Computed values

crystal & space group & case & functional & remark & result \\
\hline
BaMg2Ge2 (barium magnesium germanide) & I4/mmm & (100) slab, film 9.2 angstroms in thickness & r2SCAN & - & work function φ 3.04 eV \\
intermetallic AgCu8In3 & Cm & neutral missing indium atom (v_In) (next to 3 Ag, 12 Cu and 1 In), 36-atom simulation cell & r2SCAN & - & mean radial shift ⟨Δr⟩ of the defect's first neighbours (negative if inward) -0.056 Å; largest displacement of a host atom 0.675 Å \\
Sc4Bi2O (scandium bismuth oxide) & I4/mmm & - & MACE-MPA-0 (machine-learned potential) & - & bulk modulus B_0 70 GPa \\
VMoC (vanadium molybdenum carbide) & P3m1 & neutral missing vanadium atom (Va_V), 27-atom supercell, referenced to the pure elements & HSE06 & doubtful: it includes the strain energy of another functional's geometry & formation enthalpy 4.62 eV \\
intermetallic ScAu8Ga2 (010) surface & P-1 & film 9.8 angstroms in thickness & HSE06 & - & work function φ 4.88 eV \\
TaTiRu4Rh2Al4 & I4mm & - & r2SCAN & - & density 9.366 g cm⁻³; average nearest-neighbor distance 2.597 Å; lattice parameter a 4.321 Å; cell parameter along the c axis 17.98 Å; average nearest-neighbor distance around Ti (CN = 14) 2.826 Å; average nearest-neighbor distance around Ta (CN = 14) 2.828 Å \\
beta-Al2TiO5 & Cmcm & boron at the aluminum position (B_Al), 1/12 substitution & r2SCAN & - & substitutional energy 3.25 eV \\
VSe2H & - & neutral missing vanadium atom (Va_V) in a sheet, 48-atom simulation cell & LDA & doubtful & net spin magnetic moment per cell 0.004 μB; max. atomic spin moment m_s 0.001 μB \\
intermetallic La6AgGa (100) surface & I4/mmm & film 10.6 angstroms in thickness & HSEsol & - & work function φ 2.87 eV \\
intermetallic CaNb2IrPt & Fmm2 & - & PET-OMAD-S (machine-learned potential) & - & volume per atom 20.5 A^3/atom \\
intermetallic Mg6InBi5 (010) surface & P-1 & film 19.6 angstroms in thickness & BEEF-vdW & - & work function φ 4.14 eV \\
MgGa2SnN4 (magnesium gallium tin nitride) & I-42m & bismuth at the tin position (Bi_Sn), 1/4 substitution & r2SCAN & - & lattice parameter a 4.669 Å; cell parameter along the c axis 9.415 Å; mean distance between the dopant and its 4 nearest neighbours 2.215 Å; volume change per atom 1.776 % \\
NaAlPH & Cmc2_1 & - & r2SCAN & - & lattice parameter a 3.853 Å; lattice constant b 6.671 Å; cell parameter along the c axis 10.72 Å; density 1.976 g cm⁻³; average nearest-neighbor distance 2.017 Å; average distance between each Al atom and its closest neighbour 1.662 Å \\
RuPtO4 & I41md & neutral Ru vacancy, 24-atom cell, from the pure elements & r²SCAN+D3(BJ) & - & formation enthalpy 5.27 eV \\
intermetallic YPdZn & P31m & hafnium at the yttrium position (Hf_Y), 1/9 substitution & PBEsol & - & substitutional energy 0.72 eV \\
intermetallic YNiAl2 (100) surface & Cmmm & film 8.3 angstroms in thickness & PBEsol & - & density of electronic states g(E) within roughly 0.2 eV on either side of the Fermi level 0.784 states/eV per atom \\